DFT results

[DFT-r2SCAN] TiNb2Al3 (P4/mmm): average formation energy E_f for a vacancy set = 2.09 eV
[r2SCAN+rVV10] cubic perovskite CsMgCl3 (Pm-3m): net magnetic moment μ = 0.0 μ_B/atom
[DFT-r2SCAN] Ca4Al2Sb2Se3 (R-3m), neutral V_Se center, at the Se-rich extreme: energy of formation = 5.2 eV
[DFT-r2SCAN] ZrNiIr (P63/mmc): mean atomic volume = 15 Å³ per atom
[DFT-r2SCAN] BePtBr6 (Ibam): mean atomic volume = 33 Å³ per atom
[DFT-r2SCAN] Ti2TaSn2C2 (P-3m1): calculated bandgap energy = 0.0 eV
[r2SCAN+rVV10] Ca15Al4Sb6Te12 (C2/m): net magnetic moment μ = 0.0 μ_B/atom
[r2SCAN with independent particles and HSE06's gap, at long wavelengths] ordered MgSe0.5S0.5 (Pnma), gap: HSE06, wavelength: 589, thickness: 500: independent-particle refractive index in the long-wavelength limit = 2.03, long-wavelength birefringence in the independent-particle approximation = 0.016
[DFT-r2SCAN] Ti3BN (Pnma): formation energy from the elements = -1.2 eV/atom
[r2SCAN+rVV10] beta-tetraphosphorus trisulfide diiodide, (110) surface: surface energy γ = 0.2 J m-2
[HSEsol] Mg13ZnGe14Sb27P (P1): formation energy ΔE_cp relative to the most competing phases = 93 meV atom⁻¹
[DFT-r2SCAN] TiSnF6 (R-3): mean atomic volume = 16 Å³ per atom
[r2SCANh] Ga3BO6 (Pnma): calculated bandgap energy = 4.8 eV
[r2SCAN+rVV10 with independent particles and G0W0's gap] H2SiCO (Cmc21), gap: G0W0, wavelength: 193, thickness: 500: spread of the absorption onset energy E_onset between polarisations = 1.74 eV, linear absorption coefficient at a wavelength of 193 nm = 0.00 per μm, maximum theoretical power conversion efficiency (PCE) of a solar absorber layer 500 nm thick = 0.0 %, ion-clamped dielectric constant within the independent-particle approximation (IPA) = 2.68, Abbe number V_d = 72.5
[DFT-r2SCAN] MnSn3 (P-1) (remark: the magnetic order is undecided): net magnetic moment μ = 0.0 μ_B/atom
[DFT-r2SCAN] CaScGe (P4/nmm): mass density = 3.51 g/cm3, cohesive energy = 4.07 eV/atom, N(E_F) = 0.137 per eV per atom